{"formula": "Al3AmO7Yb", "sg": "#35", "xc": "r2SCAN", "magnetic moment [μB/atom]": 0.50}
{"formula": "CuIrTiZn", "sg": "#216", "xc": "r2SCAN", "electrons per atom (filled shells, Zn 3d)": 10, "band centre from the Fermi level (filled shells, Zn 3d) [eV]": -7.39}
{"formula": "B11H6NO18", "sg": "#15", "xc": "r2SCAN+rVV10", "hole mass (at 6° from c) [m_e]": 3.8, "hole mass (along b) [m_e]": 25, "hole mass (at 6° from the normal to the bc plane) [m_e]": 36}
{"formula": "N2SY3", "sg": "#194", "xc": "r2SCAN", "electrons per atom (filled shells, Y 4d)": 1.6, "band centre from the Fermi level (filled shells, Y 4d) [eV]": -3.63, "electrons per atom (filled shells, N 2p)": 4.2, "band centre from the Fermi level (filled shells, N 2p) [eV]": -3.76, "electrons per atom (filled shells, S 3p)": 4.7, "band centre from the Fermi level (filled shells, S 3p) [eV]": -4.72}
{"formula": "Au5BaY4", "sg": "#123", "xc": "r2SCAN", "shear modulus [GPa]": 28.0, "Young's modulus [GPa]": 75.0, "Poisson ratio": 0.34, "density [g/cm³]": 10, "hydrostatic bulk modulus [GPa]": 78.4, "universal anisotropy index": 0.08}
{"formula": "Ba2CeLi2S5", "sg": "#12", "xc": "r2SCAN", "volume [Å³/atom]": 24.7}
{"formula": "Al4BaO8Sr", "sg": "#44", "xc": "r2SCAN", "hole mass (along c) [m_e]": 2.5, "hole mass (along a) [m_e]": 10, "hole mass (along b) [m_e]": 30}
{"formula": "InTaZn2", "sg": "#123", "xc": "r2SCAN", "mean Bader charge (Ta) [e]": 0.71, "mean Bader charge (Zn) [e]": -0.27, "mean Bader charge (In) [e]": -0.18}
{"formula": "Ra2CdNpO6", "sg": "Fm-3m", "xc": "r2SCAN", "energy above hull [meV/atom]": 0.0, "cohesive energy [eV/atom]": 5.38, "density [g/cm³]": 9.07, "formation energy with spin-orbit coupling [eV/atom]": -2.861}
{"formula": "BaCl2F2Sr", "sg": "#99", "xc": "HSE06", "calculated band gap [eV]": 6.88}
{"formula": "KLiNp2Se4", "sg": "#63", "xc": "r2SCAN+rVV10", "nearest neighbours (Li–Se) [Å]": 2.49, "nearest neighbours (Np–Se) [Å]": 2.92, "nearest neighbours (K–Se) [Å]": 3.29}
{"formula": "InSn2Sr2", "sg": "#12", "xc": "r2SCAN", "elastic constant (C11) [GPa]": 53.9, "elastic constant (C12) [GPa]": 30.3, "elastic constant (C13) [GPa]": 16.9, "elastic constant (C22) [GPa]": 62.2, "elastic constant (C23) [GPa]": 24.5, "elastic constant (C33) [GPa]": 74.5}
{"formula": "GaIr2Sn3Sr2", "sg": "#8", "xc": "r2SCAN", "absorption of a small sphere in water (400 to 700 nm) [μm²/μm³]": 20, "absorption of a small sphere in water (700 to 1350 nm) [μm²/μm³]": 7.1}
{"formula": "Ba4Mg6F19", "sg": "I23", "xc": "r2SCAN", "electrons per atom (filled shells, Ba 5p)": 6.0, "band centre from the Fermi level (filled shells, Ba 5p) [eV]": -16.59, "electrons per atom (filled shells, F 2p)": 5.8, "band centre from the Fermi level (filled shells, F 2p) [eV]": -9.48}
{"formula": "In4LaNi", "sg": "#63", "xc": "r2SCAN", "plasma frequency [eV]": 4.14, "rms Fermi velocity [×10⁵ m/s]": 6.34, "resistivity times mean free path [×10⁻¹⁶ Ω m²]": 19.7, "lowest plasma frequency [eV]": 3.22, "highest plasma frequency [eV]": 4.72, "resistivity times mean free path along best axis [×10⁻¹⁶ Ω m²]": 15.9}
{"formula": "CHf6N5", "sg": "#12", "xc": "r2SCAN", "interband ε2 (0.5 eV)": 200, "interband ε2 (0.75 eV)": 57, "interband ε2 (1 eV)": 18, "interband ε2 (1.25 eV)": 7.9, "interband ε2 (1.5 eV)": 4.3, "interband ε2 (2 eV)": 1.7}
{"formula": "Mg9O24V10", "sg": "#2", "xc": "r2SCAN+U", "mean Bader basin volume (Mg) [Å³]": 5.0, "mean Bader basin volume (V) [Å³]": 7.9, "mean Bader basin volume (O) [Å³]": 13.8}
{"formula": "RuSi2Y2", "sg": "#127", "xc": "r2SCAN", "electrons per atom (filled shells, Y 4d)": 2.1, "band centre from the Fermi level (filled shells, Y 4d) [eV]": -2.33, "electrons per atom (filled shells, Ru 4d)": 7.4, "band centre from the Fermi level (filled shells, Ru 4d) [eV]": -1.75, "electrons per atom (filled shells, Si 3p)": 2.9, "band centre from the Fermi level (filled shells, Si 3p) [eV]": -2.70}
{"formula": "Tl2Pb2O3", "sg": "C2/c", "xc": "HSE06", "calculated least direct gap [eV]": 2.17, "calculated band gap with spin-orbit coupling [eV]": 1.91, "calculated least direct gap with spin-orbit coupling [eV]": 2.14}
{"formula": "AlCo6Y12", "sg": "#204", "xc": "r2SCAN", "plasma frequency [eV]": 1.29, "rms Fermi velocity [×10⁵ m/s]": 1.47, "resistivity times mean free path [×10⁻¹⁶ Ω m²]": 47.7, "spin polarisation of current [%]": -24}
{"formula": "B2CSc", "sg": "#55", "xc": "r2SCAN", "plasma frequency [eV]": 4.13, "rms Fermi velocity [×10⁵ m/s]": 5.47, "resistivity times mean free path [×10⁻¹⁶ Ω m²]": 17.0, "lowest plasma frequency [eV]": 3.31, "highest plasma frequency [eV]": 4.98, "resistivity times mean free path along best axis [×10⁻¹⁶ Ω m²]": 12.0}
{"formula": "CuZn2Zr", "sg": "#216", "xc": "r2SCAN", "states at the Fermi level per eV per atom of its element (Zr 4d)": 0.78, "states at the Fermi level per eV per atom of its element (Cu 3d)": 0.096, "states at the Fermi level per eV per atom of its element (Zn 3d)": 0.010}
{"formula": "Ag2AuZr", "sg": "#119", "xc": "r2SCAN", "plasma frequency [eV]": 4.44, "rms Fermi velocity [×10⁵ m/s]": 4.81, "resistivity times mean free path [×10⁻¹⁶ Ω m²]": 12.9, "lowest plasma frequency [eV]": 3.68, "highest plasma frequency [eV]": 4.77, "resistivity times mean free path along best axis [×10⁻¹⁶ Ω m²]": 11.3}
{"formula": "Li3Mn2PaSe6", "sg": "#12", "xc": "r2SCAN", "energy above hull [meV/atom]": 0.0, "cohesive energy [eV/atom]": 4.07, "density [g/cm³]": 5.47, "formation energy with spin-orbit coupling [eV/atom]": -1.343}